Simulation summary

Mo substituting for Co at the Σ11 (113)[1-10] symmetric tilt grain boundary in fluorite CoSi2, 1.07 solute atoms per nm² by RPBE (remark: not checked against measurements) → E_seg (best site, relative to the matching site in bulk CoSi2, negative if bound) -1.51 eV